Crystal; Symmetry; Method; Result
Sr2AgF8; No. 71; DFT (r2SCAN); net magnetic moment μ 0.00 μ_B/atom
MnAu6Al2; No. 12; DFT (r2SCAN); enthalpy of formation -0.31 eV atom⁻¹
NaMgCuH4; P21/m; DFT (r2SCAN); "Mg quadrupolar coupling constant CQ (absolute value) 5.37 MHz; highest NQR transition frequency for Mg 1.50 MHz; Cu-site Vzz 1.23 ×10²¹ V/m²; Cu quadrupolar asymmetry parameter ηQ 0.77; Cu quadrupolar coupling constant CQ (absolute value) 6.56 MHz; highest NQR transition frequency for Cu 3.59 MHz"
NaCa2PuS4; No. 10; DFT (r2SCAN); "Na-site Vzz -0.046 ×10²¹ V/m²; Na quadrupolar asymmetry parameter ηQ 0.30; Na quadrupolar coupling constant CQ (absolute value) 0.115 MHz; highest NQR transition frequency for Na 0.059 MHz"